DFT results

MAX-phase Nb2GaC was studied in BEEF-vdW, where its electronic density of states near the Fermi level (within about 0.4 eV) equals 0.409 states/eV per atom. The I_{Se} defect (next to 3 Nb) in NbMo3S4Se4 (P-6m2, hexagonal) (1 in every 16 substituted) was studied in optB86b-vdW, where its electronic density of states near the Fermi level (within about 0.4 eV) equals 0.198 states/eV per atom. Within r²SCAN, the Ir_{In} defect in rocksalt InAs (Fm-3m, cubic) (1 in every 16 substituted) is found to have an electronic density of states near the Fermi level (within about 0.4 eV) of 0.471 states/eV per atom. The Ge_{Al} defect (next to 4 Al, 2 Ir and 6 Pt) in intermetallic IrPt2Al3 (Fmmm, orthorhombic) (1 in every 12 substituted) was studied in r2SCAN+SOC, where its electronic density of states near the Fermi level (within about 0.4 eV) equals 0.231 states/eV per atom.